Computed values

At the r2SCAN+rVV10 level, the reaction O-Zr(NMe2)2(OH)* + H2O → O-Zr(NMe2)(OH)2* + HNMe2 (co-reactant's ligand exchange; following O-H* + Zr(NMe2)4 → O-Zr(NMe2)3* + HNMe2 and then O-Zr(NMe2)3* + H2O → O-Zr(NMe2)2(OH)* + HNMe2; the grafted Zr is bonded to one O and one OH of the surface) on α-cristobalite SiO₂(101) with a single-silanol surface concentration of 4.9 × 10¹⁴ cm⁻² (1.63 nm² cell) shows a zero-point correction to the activation barrier (from the adsorbed state) of -0.10 eV, a zero-point correction to the transition-state energy (relative to the separated reactants) of 0.00 eV, a zero-point correction to the adsorption energy before reaction of 0.10 eV and a zero-point correction to the reaction energy (from the separated reactants to the separated products) of 0.05 eV.
At the r2SCAN+rVV10 level, the etch step (*Ge)(*GeH)Ge(OH)2 + H2O(g) → (*GeH)Ge(OH)3 + *GeH (H2O breaking the Ge-Ge back bond; once the site has reacted with 1 H2O) on Ge(110), with one H on each top Ge atom (1.36 nm² cell) shows a zero-point correction to the activation barrier (from the adsorbed state) of -0.03 eV, a zero-point correction to the transition-state energy (relative to the separated reactants) of 0.07 eV, a zero-point correction to the adsorption energy before reaction of 0.1 eV and a zero-point correction to the reaction energy (from the separated reactants to the product) of -0.03 eV.